- NaLiAu2I2Br4 [P1]: LAK calculated widest gap near the Fermi level 1.683 eV, calculated gap between filled and empty levels 0.650 eV
- Ti2Pt2GeSi [P-4m2], P substituting for Ge, 1 in 4: optB88-vdW calculated widest gap near the Fermi level 0.885 eV, calculated gap between filled and empty levels 0.000 eV